Calculated properties

r²SCAN predicts that the (11-20) face of rhombohedral ZnReF6 (R-3) (10.3 Å film) has an ionisation energy of 6.22 eV. WC gives the (1 1 0) face of monoclinic Pb2CdSeTe2 (C2/m) (12.5 Å film) an ionisation energy of 4.75 eV. rMS-RPBEl predicts that the (1 0 0) face of monoclinic InGaAl2O6 (C2/c) (8.0 Å film) has an ionisation energy of 7.17 eV. rVV10 predicts that a sheet of CdSn2O2Br2 (C2/m) (3 layers) has an ionisation energy of 5.87 eV. HSE gives the (1 0 0) face of orthorhombic Cs3AgF4 (Immm) (6.0 Å film) an ionisation energy of 4.06 eV. r²SCAN gives a (100) thin film of PdF4 (about 12 Å thick, with Cl for the outermost F) an ionisation energy of 8.26 eV. r²SCAN predicts that the (1 1 0) face of cubic Cs2NaAlF6 (6.1 Å film) has an ionisation energy of 7.26 eV. GGA-PBEsol gives the (11-20) face of trigonal InAl3As4 (P3m1) (4.1 Å film) an ionisation energy of 5.66 eV. HSE predicts that the (0 1 0) face of orthorhombic ZnSnN2 (Pna21) (10.1 Å film) has an ionisation energy of 6.05 eV. GGA-PBEsol predicts that the (11-20) surface of NaNdSe2 (R-3m) (6.3 Å film) has an ionisation energy of 4.04 eV. GGA-PBEsol gives a (100) film of CsVS3 (about 10 Å thick (on the ordered crystal's own axes)) an ionisation energy of 4.26 eV. HSE gives the (100) surface of CdAs2 (P21/c) (9.6 Å film) an ionisation energy of 4.53 eV. r²SCAN gives the (110) surface of AcSCl (F-43m) (22.1 Å film) an ionisation energy of 5.17 eV. r²SCAN predicts that the (010) surface of Cs2Cd2SPo2 (C2/m) (9.4 Å film) has an ionisation energy of 4.76 eV. HSE gives the (0 0 1) face of orthorhombic YbBr2 (Pbcn) (10.8 Å film) an ionisation energy of 5.70 eV. LDA predicts that the (010) surface of monoclinic ScOF (P21/c) (10.2 Å film) has an ionisation energy of 4.11 eV. TM predicts that the (11-20) face of trigonal KGeO6I (P312) (10.1 Å film) has an ionisation energy of 6.56 eV. EV93 predicts that an atomically thin sheet of Ge2SSe has an ionisation energy of 3.93 eV. HSEsol gives the (010) surface of CaYAgS3 (P21/m) (7.8 Å film) an ionisation energy of 5.83 eV. r²SCAN predicts that the (0 1 0) face of monoclinic CuHgO2 (C2/m) (6.0 Å film) has an ionisation energy of 5.19 eV. GGA-PBEsol predicts that the (001) surface of CsO4Br (I41/amd) (11.1 Å film) has an ionisation energy of 7.32 eV. r²SCAN predicts that the (11-20) face of trigonal YCuSe2 (P3m1) (4.0 Å film) has an ionisation energy of 5.19 eV. rev-vdW-DF2 predicts that an atomically thin sheet of triclinic Re2SSe2Te (P-1) (1 layer) has an ionisation energy of 5.11 eV. r²SCAN gives the (11-20) face of trigonal LiRaFeF6 (P312) (10.6 Å film) an ionisation energy of 7.61 eV. r²SCAN gives the (1 0 0) face of double perovskite Sr2CuWO6 (5.4 Å film) an ionisation energy of 5.19 eV. GGA-PBEsol gives the (1 0 0) face of α-Mg2C3 (7.9 Å film) an ionisation energy of 4.63 eV. GGA-PBEsol gives the (10-10) face of beta-SrCN2 (3.4 Å film) an ionisation energy of 4.07 eV. HSE12s gives the (0 1 0) face of orthorhombic RbBeCl3 (Cmc21) (20.6 Å film) an ionisation energy of 7.84 eV. r²SCAN predicts that the (0 0 1) face of monoclinic BaMoO4 (P21/m) (22.4 Å film) has an ionisation energy of 5.93 eV. HISS+SOC gives an atomically thin sheet of monoclinic CaTlI3 (P21/m) (4 layers) an ionisation energy of 6.52 eV. GGA-PBEsol predicts that the (1 1 0) face of monoclinic MnGa2O4 (C2/m) (14.3 Å film) (remark: not the ground state) has an ionisation energy of 4.21 eV. HSE gives the (1 0 0) face of tetragonal Sn2SiGe3 (I-4m2) (6.3 Å film, hydrogen-capped) (remark: doubtful: this k-mesh is coarse for a metal) an ionisation energy of 4.80 eV.